DFT results

1. Ti3Ni4P4 [Pm, #6]: r²SCAN Ti 3d orbital occupancy per atom 3.0, titanium 3d band centre (filled states only, Fermi level at zero) -2.63 eV, Ni 3d orbital occupancy per atom 8.8, nickel 3d band centre (filled states only, Fermi level at zero) -2.73 eV, P 3p orbital occupancy per atom 3.9, phosphorus 3p band centre (filled states only, Fermi level at zero) -4.83 eV
2. FeCr2Te4 [C2/m]: r²SCAN magnitude of the Fe spin magnetic moment with spin-orbit coupling 3.22 μ_B, magnitude of the Cr spin magnetic moment with spin-orbit coupling 3.29 μ_B, total spin mag. moment incl. SO coupling 9.74 μB per formula unit